Within DFT-r2SCAN, an orthorhombic bismuth tantalate(100) slab (2 O termination above TaO2) is found to have a surface energy σ of 0.85 J/m².
LaNiO2 (P4/mmm) was studied in r2SCAN+U, where its mean atomic volume equals 13.2 Å³ per atom.
The N_{O}–Na_{Zn} center in zinc oxide was studied in DFT-HSE06, where its metastable trap level E_t − E_v (2+/3+) equals 0.50 eV, its metastable trap depth E_c − E_t (2+/3+) equals 2.04 eV, its metastable trap level E_t − E_v (+/2+) equals 1.24 eV, its metastable trap depth E_c − E_t (+/2+) equals 1.29 eV, its metastable trap level E_t − E_v (0/+) equals 0.99 eV and its metastable trap depth E_c − E_t (0/+) equals 1.54 eV.
The Sr_{Hf}–Y_{Hf} center in hafnia (Pca21) was studied in DFT-r2SCAN, where its metastable trap level E_t − E_v (2−/−) equals 0.61 eV and its metastable trap level E_t − E_v (3−/2−) equals 0.58 eV.
a LaCo2Ge2(103) slab (I4/mmm) (Co termination above Ge) was studied in DFT-r2SCAN, where its WF equals 3.89 eV.
a Pb7SnTe8(110) slab (Fm-3m) (a half-occupied layer of Pb4Te4 termination above Pb3SnTe4) was studied in r2SCAN+rVV10, where its calculated E_g(surface) equals 0.59 eV.
Within DFT-r2SCAN, a Ta6S(01-1) slab (P-1) (Ta termination above Ta and TaS) is found to have a surface relaxation Δz of the outer Ta atoms (relative to the slab center, outward positive) of -0.29 Å.
Interstitial H in CaO2 (C2/c) was studied in r2SCAN with HSE06 band edges (remark: further charges may be stable), where its emission linewidth at 300 K for electron capture by the 0 charge state equals 0.83 eV.
Within DFT-r2SCAN, a SrPtCuGa2(100) slab (P4/nmm) (SrPtCuGa2 termination above SrPtCuGa2) is found to have a WF of 3.72 eV.
F_{S} in ordered W0.5Mo0.5SeS (P-6m2) was studied in r2SCAN+rVV10 with HSE06 band edges, where its trap level E_t − E_v (0/+) equals 0.46 eV and its trap depth E_c − E_t (0/+) equals 0.80 eV.
Ba8Rh3Pd (R-3m) was studied in r2SCAN+rVV10, where its E_exf equals 27.6 meV/Å^2, its E_exf per atom equals 163 meV atom⁻¹, its single-layer electronic density of states at the Fermi energy equals 0.57 per eV per atom, its monolayer work function equals 2.27 eV and its layer thickness between outermost atomic planes equals 3.24 Å.
The (101) surface of Pd5HgSe (P4/mmm) (ending in half a plane of Pd over Pd and Pd) was studied in DFT-r2SCAN, where its isotropic surface stress f (tensile positive) equals 0.1 N/m.
Pm_{Cu} in MgCuP (Pnma) (in the growth that favours it most) was studied in r2SCAN with HSE06 band edges (remark: further charges may be stable), where its formation energy ΔE_f with the Fermi level at the center of the bandgap equals 5.04 eV.
Within DFT-r2SCAN, Vac_{Pt}⁰ in Pt9Ga3B4 (P-62c) (site 12i at 0.18 0.73 0.02, Pt-rich) is found to have an E_f (unrelaxed) of 1.97 eV and a net moment change of 0.0 μB.
Vac_{Se} in Bi4(P2Se6)3 (P-1) (site 2i at 0.17 0.78 0.3, in the growth that favours it most) was studied in r2SCAN+rVV10 with HSE06 band edges (remark: further charges may be stable), where its defect formation energy at the valence band maximum (q = 0) equals 0.46 eV.
C_{P} in ordered GaAs0.875P0.125 (F-43m) was studied in DFT-HSE06, where its trap level E_t − E_v (−/0) equals 0.03 eV and its trap depth E_c − E_t (−/0) equals 1.46 eV.
Within r2SCAN+rVV10, a thorium monotelluride(111) slab (Pm-3m) (a half-occupied layer of Th termination above Te) is found to have a surface relaxation Δz of the outer Th atoms (relative to the slab center, outward positive) of -0.33 Å.
H_{i} in La3Mo4O16F (P-1) was studied in r2SCAN with HSE06 band edges, where its photoluminescence linewidth at 300 K for recombination of a valence-band hole with the defect in charge state 0 equals 0.85 eV.
Ag_{Zn} in AgZn2AlTe4 (I-42m) was studied in r2SCAN+rVV10 with HSE06 band edges, where its unpaired-electron count n_unp at a net charge of 0 equals 1 and its unpaired-electron count n_unp at a net charge of -1 equals 0.00.
Within r2SCAN+U, a tetragonal spinel MnV2O4(110) slab (I41/a) (a half-occupied layer of Mn termination above 2 O) is found to have a surface relaxation Δz of the outer Mn atoms (relative to the slab center, outward positive) of -0.78 Å.
Vac_{Ba}⁰ in Ba5P4 (Cmce) (site 4a at 0 0 0, Ba-rich) was studied in r2SCAN+rVV10, where its E_f (unrelaxed) equals 3.99 eV and its net moment change equals 0.0 μB.
Within r2SCAN with HSE06 band edges, interstitial H in NaP (P212121) is found to have a trap level E_t − E_v (−/+) of 1.02 eV and a trap depth E_c − E_t (−/+) of 0.53 eV.
Vac_{Ge}⁰ in CaLaPtGe2 (C2/m) (site 4i at 0.5 0 0.11, Ge-rich) was studied in DFT-r2SCAN, where its E_f (unrelaxed) equals 2.33 eV and its net moment change equals 0.0 μB.
Within DFT-HSE06, a ZrSnF6(011) slab (P2/c) (F termination above F and ZrF, from the bulk band edges) is found to have an IP of 8.01 eV.